Within r²SCAN+rVV10, Imm2 SrSi6N8(100) on Cmcm SnSe(010), fit 2 is found to have a work of separation of 0.822 J/m^2, a shortest distance across the interface of 2.12 angstrom and an interfacial dipole energy of 0.205 eV.

Within r²SCAN+rVV10, Pna21 ZnGeN2(010) on Pna21 MgSiN2(010), fit 2 is found to have a work of separation of 4.61 J/m^2, a shortest distance across the interface of 1.75 angstrom and an interfacial dipole energy of 0.962 eV.

Within r2SCAN meta-GGA, the (201) surface of TiW7 (P4/mmm) is found to have a surface energy of 3.70 J/m^2.

the BaSnO3–KNbO3 heterointerface, pseudomorphic on SrZrO3(001) was studied in a dielectric-dependent hybrid + spin-orbit coupling (remark: this method failed a lab check: barrier for electrons), where its conduction-band offset (second layer minus the first layer) equals 0.177 eV.

the interface between Ru (0001) and Nb2O5 (110) (B-type pentoxide structure) was studied in r²SCAN+rVV10, where its interfacial distance equals 2.09 angstrom.

Within r²SCAN+rVV10 with HSE06 band edges, tetragonal AlInP2 (100) [zincblende (110)] on an InSe (0001) (P6_3/mmc) substrate is found to have a valence-band offset (film minus the substrate) of -0.0679 eV and a conduction-band offset (film minus the substrate) of 0.997 eV.

a B2 TmTl (100)/tetragonal Ba2PbO4 (001) stack was studied in r²SCAN+rVV10, where its shortest distance across the interface equals 2.07 angstrom and its interfacial dipole energy equals 1.32 eV.

Within r2SCAN meta-GGA, Ag with W in solid solution (800 K) is found to have a Gibbs energy of GB segregation of -0.023 eV, a segregation energy at the most favourable site of -0.082 eV and a misfit volume ΔV of -0.340 Å3.

Within r2SCAN meta-GGA, a (121) slab of ZrFe4Si2 (zirconium iron silicide) (Pnnm, #58) is found to have a work function φ of 4.28 eV.

Within r²SCAN+rVV10 with HSE06 band edges, rhombohedral Bi2GeTe4 (0001) on a monoclinic As2Te3 (001) substrate, coincidence cell 2 is found to have a valence-band offset (film minus the substrate) of -0.355 eV and a conduction-band offset (film minus the substrate) of -0.676 eV.

trigonal Te (10-10) on a TiO2 (100) (P4_2/mnm) substrate was studied in r²SCAN+rVV10 with HSE06 band edges, where its valence-band offset (film minus the substrate) equals 3.07 eV and its conduction-band offset (film minus the substrate) equals 0.103 eV.

Within HSE06 + spin-orbit coupling, the In0.4375Ga0.5625Sb–Al0.875Ga0.125Sb heterointerface, pseudomorphic on GaSb(001) is found to have a conduction-band offset (second layer minus the first layer) of 0.549 eV, a valence-band offset (first layer minus the second layer) of 0.519 eV, a computed band gap Eg of the first layer of 0.326 eV and a computed band gap Eg of the second layer of 1.39 eV.